Calculations on amorphous SiTe (atomic ratio Si:Te = 32:68) with r²SCAN with HSE06's shift (remark: a learned potential made the glass) yield a refractive index at 1550 nm of 2.977.
With r²SCAN+rVV10, we obtain for amorphous Si63Sr37 oxynitride with 45% N (remark: a learned potential made the glass) a density of 3.562 g/cm³, a Young's modulus of 101 GPa, a mean coordination of the cations of 5.03, a mean bond length of 2.174 Å and a formation energy of -2.27 eV/atom.
With r²SCAN+rVV10, we obtain for amorphous Hf–Nb–O (22.2 at.% Hf, 9.5 at.% Nb and 68.3 at.% O) (remark: a learned potential made the glass) a density of 7.812 g/cm³, a Young's modulus of 132 GPa, a mean coordination of the cations of 6.40, a mean bond length of 2.076 Å and a formation energy of -3.44 eV/atom.
With r²SCAN with HSE06's shift, we obtain for amorphous Ge2SbTe2 (remark: a learned potential made the glass) a refractive index at 1550 nm of 5.048.
Calculations on amorphous Hf36Al34Ta30 oxide with r²SCAN+rVV10 (remark: a learned potential made the glass) yield a density of 7.404 g/cm³, a Young's modulus of 136 GPa, a mean coordination of the cations of 5.74, a mean bond length of 1.988 Å and a formation energy of -3.32 eV/atom.
With r²SCAN+rVV10, we obtain for amorphous Sb56In13Te31 (remark: a learned potential made the glass) a density of 6.116 g/cm³, a Young's modulus of 30.1 GPa, a mean coordination of 3.06, a mean bond length of 2.908 Å and a formation energy of -0.00641 eV/atom.
With r²SCAN with HSE06's shift, we obtain for amorphous Si–B–Zn–O (19.9 at.% Si, 13.2 at.% B, 3.7 at.% Zn and 63.2 at.% O) (remark: a learned potential made the glass) a calculated Tauc gap of 6.28 eV and a refractive index at 633 nm of 1.506.
Calculations on amorphous Zr62La20Ta9Y9 oxide with r²SCAN+rVV10 (remark: a learned potential made the glass) yield a density of 5.917 g/cm³, a Young's modulus of 120 GPa, a mean coordination of the cations of 6.60, a mean bond length of 2.225 Å and a formation energy of -3.66 eV/atom.